The etch step (*Si)2SiF2 + F(g) → (*Si)SiF3 + *Si• (F• breaking the Si-Si back bond; once the site has reacted with 1 HF) on Si(111) with one H on each top Si atom (periodic surface cell, 1.15 nm² in area) was studied in r2SCAN+rVV10 (remark: the path was followed in a higher electronic state), where its length of the newly formed Si-F bond in the product equals 1.59 Å.
Within r2SCAN ΔSCF on r2SCAN+rVV10 geometries, a C atom (bonded to 3 H and C) of intact adsorbed acetic acid on bare α-Al2O3(0001) (coverage 0.73 per nm²) (remark: at best metastable, as a reacted form is lower) is found to have a C 1s binding energy (referenced to the vacuum level of the adsorbate-free surface, calibrated to one measured line) of 291.21 eV.